At the r2SCAN with HSE06 band edges level, a Cd dopant on a Si site in zinc blende Ge0.5Si0.5 [F-43m, cubic] (remark: a further charge may be stable) shows a highest stable charge of 0.00 e.
At the ωB97X-D3(BJ) level, gaseous Co(SiCl3)(CO)3 (name: tricarbonyl(trichlorosilyl)cobalt) shows a Hirshfeld charge on the Co atom of -0.10 e, a Hirshfeld charge on the trichlorosilyl ligand of 0.04 e, a least positive Hirshfeld charge on one carbonyl ligand of -0.01 e and a most positive Hirshfeld charge on one carbonyl ligand of 0.07 e.
According to PBE0-D3(BJ)//ωB97X-D3(BJ), the gas-phase dissociative ionization e⁻ + TiCl4(NCMe) → TiCl3(NCMe) + Cl⁺ + 2 e⁻ (NCMe: acetonitrile) (remark: not checked against measurements) has a thermochemical threshold energy at 0 K of 16.05 eV.
According to harmonic transition-state theory on optB88-vdW//rev-vdW-DF2, the reaction SiCl4* → SiCl3* + Cl* on Si-terminated Mo5Si3(110) (remark: the same calculation in rev-vdW-DF2 missed its lab check on barriers) has a log10 of the forward rate constant in s⁻¹ (200 °C) of 6.2, a log10 of the forward rate constant in s⁻¹ (300 °C) of 7.2, a log10 of the forward rate constant in s⁻¹ (400 °C) of 8.0, a log10 of the backward rate constant in s⁻¹ (300 °C, per site at unit coverages) of -5.6 and a log10 of the reaction probability per collision from the gas (300 °C) of -4.3.
At the PBE0-D3(BJ) on r2SCAN+rVV10 geometries level, the reaction Si-N + NH3 → Si-NH2 + H-N of one molecule with one Si-N bond in amorphous SiCN:H with a hydrogen content of 21 at.% (simulation cell Si46N32C26H28) (single representative site, bond length 1.73 Å, nearest neighbors 1 H, 2 N and 1 C for the attacked Si and 3 Si for the leaving N, Si–N–Si angles of 123° and 126° with the breaking bond) (remark: the glass is a bond-switching model; this glass's gap and easiest reactions may be those of defects) shows a theoretical gap of the cell at Γ (before the molecule comes) of 3.19 eV and a theoretical gap of the cell at Γ (with the molecule beside it, before it reacts) of 2.98 eV.
According to DFT-r2SCAN, an interstitial H2 molecule in amorphous In-Ga-Zn oxide (In:Ga:Zn = 2:2:1) (mean over sites beside voids) (remark: a learned potential made the glass; not checked against measurements) has a lowest single-hop barrier (charge 0, H2 moves to another place) of 0.71 eV and a lowest single-hop barrier (charge 0, from H2 to one H on metal and a hydroxyl) of 0.68 eV.
According to PBEsol on HSE06 geometries, Ga on Zn's site next to a vacancy of In in InGaZnO4 [P2/m] (Ga and Zn ordered in rows, charge -1, spin 1/2, on the In site with 6 O at a mean 2.19 Å, about Cs symmetry, nucleus: Zn with 5 O at 1.96 to 2.22 Å, 2.02 Å from the atom with the most spin) has a quadrupole coupling eQVzz/h of ⁶⁷Zn of -12.7 MHz and a net spin on the atom (in its Voronoi cell) of 0.042 electrons.
According to r2SCAN ΔSCF on r2SCAN+rVV10 geometries, an I atom (bonded to Si) of intact adsorbed SiH2I2 on clean CoSi2(111) surface with Si–Co–Si trilayer termination (adsorbed at a surface density of 0.91 × 10¹⁴ per cm²) (remark: not checked against measurements; at best metastable, as a reacted form is lower) has a core-level I 3d5/2 binding-energy shift (relative to I bonded to Si in gaseous SiH2I2, after adding the adsorbate-free surface's work function) of -0.98 eV, an initial-state part of the I 3d5/2 shift (relative to I bonded to Si in gaseous SiH2I2, after adding the adsorbate-free surface's work function) of 1.01 eV and a final-state (screening) part of the I 3d5/2 shift (relative to I bonded to Si in gaseous SiH2I2, after adding the adsorbate-free surface's work function) of -1.99 eV.
At the ωB97X-D3(BJ) level, the transition state of the gas-phase oxidative addition Ru(tmm)(CO)2 + CH3OH → RuH(CH3O)(tmm)(CO)2 (singlet path; tmm: trimethylenemethane) shows a O-H distance (breaking bond) of 1.67 Å, a O-H Mayer bond order (breaking bond) of 0.17, a Ru-O distance (forming bond) of 2.10 Å, a Ru-O Mayer bond order (forming bond) of 0.58, a Ru-H distance (forming bond) of 1.59 Å and a Ru-H Mayer bond order (forming bond) of 0.60.
At the PW6B95-D3(BJ)//ωB97X-D3(BJ) level, the post-reactive complex in the gas-phase abstraction reaction of H atoms with NiCl2 to give NiCl and HCl (doublet spin state) (remark: not checked against measurements) shows an enthalpy at 298 K relative to the separated reactants of -156.6 kJ/mol.
According to DD-RSH-CAM, interstitial C in 2H-MoTe2 [P63/mmc] (remark: a lower state may be missing; a charge may not be stable; this method missed its lab check on levels) has a zero phonon line (electron capture at charge +1) of 0.86 eV, a relaxation energy (electron capture at charge +1) of 0.31 eV, a mean phonon energy (electron capture at charge +1) of 34 meV, a lower bound on the Huang Rhys factor (electron capture at charge +1) of 8.9, a classical barrier to nonradiative capture (electron capture at charge +1) of 0.25 eV and an emission peak if radiative (electron capture at charge +1) of 0.55 eV.
At the r2SCAN+rVV10 level, the reaction MoO2Cl2 → MoO2Cl* + Cl* at a full inhibitor layer of 1,3-dimethylimidazol-2-ylidene (bound by IMe → C5H7N2* + ½ H2; 2.6 per nm²) on bare Mo(110) (1.54 nm² cell) (remark: an unconfirmed saddle; the inhibitors move aside, over an unknown barrier) shows a reacting Mo-Cl distance at the transition state (shorter of two) of 2.52 Å and a reacting Mo-Cl distance at the transition state (longer of two) of 2.96 Å.